Computed values

rhombohedral NiTeO$_{3}$ (R-3, #148) (start: HSE06) was studied in G0W0 from HSE06, where its QP energy gap E$_{g}$ from HSE06-based G0W0 equals 4.98 eV, its minimum direct quasiparticle gap within a single spin channel (G_0W_0, HSE06 starting point) equals 5.00 eV, its energy separation between spin-up and spin-down conduction band minima from one-shot GW on HSE06 equals 0.00 eV and its splitting between majority- and minority-spin valence band edges in HSE06-based G0W0 equals 0.00 eV.
Within G0W0 from HSE06, Zn<sub>2</sub>GaMoO<sub>5</sub> (R3m, no. 160) (start: HSE06) is found to have a QP energy gap E$_{g}$ from HSE06-based G0W0 of 2.16 eV, a minimum direct quasiparticle gap within a single spin channel (G_0W_0, HSE06 starting point) of 2.36 eV, an energy separation between spin-up and spin-down conduction band minima from one-shot GW on HSE06 of 0.00 eV and a splitting between majority- and minority-spin valence band edges in HSE06-based G0W0 of 0.00 eV.